Mo3VS4Te4 (space group Pm) by r2SCAN+D3(BJ) → near-Fermi-level density of states (DOS, window half-width ≈ 0.4 eV) 0.327 states/eV per atom
Nb2MoAl12 (space group Cm) by WC (remark: doubtful: it includes the strain energy of another functional's geometry) → ΔE_mix vs. Cm MoAl4 and Cm NbAl4 6.588 meV per atom
Eu2H3Br (space group P-3m1), (11-20) surface plane, 4.0 Å slab by r2SCAN meta-GGA → ionization potential (IP) 2.28 eV
Ca3GeN3 (space group R-3), neutral Ca vacancy, 28-atom cell by HSE06 hybrid DFT → calculated maximum bandgap in the neighbourhood of the Fermi energy 0.975 eV, calculated HOMO-LUMO gap 0.975 eV
MgSbAs (space group Cmc2_1) by r2SCAN meta-GGA → mass density 4.857 g/cm3, average distance from each atom to its closest neighbor 2.697 Å, cell length a 8.380 Å, b-axis lattice constant 8.935 Å, lattice parameter c 12.11 Å, mean bond length at the Sb site for 7-fold coordination 3.051 Å
Y5HfP6 (space group C2/m), (010) surface, 17.6 Å film by DFT-LDA (remark: doubtful: it includes the strain energy of another functional's geometry) → specific surface energy 1.67 J m⁻²
BeZnTe2 (space group P3m1), (11-20) surface plane, 4.1 Å slab by HSE12s → calculated Eg^dir 3.697 eV
TiMo3Te8 (space group Pmm2), neutral Mo-on-Te antisite (site 4 of 4), 24-atom cell, from the pure elements by rVV10 → ΔEf 3.76 eV
Ag2In3 (space group C2/m), (100) surface plane, 9.0 Å slab by HSE06 hybrid DFT → vacuum work function 4.19 eV
A15 V3Si (space group Pm-3n), Ru replacing vanadium (Ru_V), site fraction 1/24 by r2SCAN+rVV10 → near-Fermi-level density of states (DOS, window half-width ≈ 0.4 eV) 1.059 states/eV per atom
Co3PtNi2 (space group I4_1/amd), (001) surface plane, 5.3 Å slab by LDA+SOC (remark: doubtful: it includes the strain energy of another functional's geometry) → specific surface energy 3.14 J m⁻²
Ca2AlTaO6 (space group P2_1/c), F replacing O (F_O) (site 1 of 3), site fraction 1/24 by r2SCAN+D3(BJ) → net μ_spin per cell 1 Bohr magnetons, largest local spin magnetic moment μ_spin 0.393 Bohr magnetons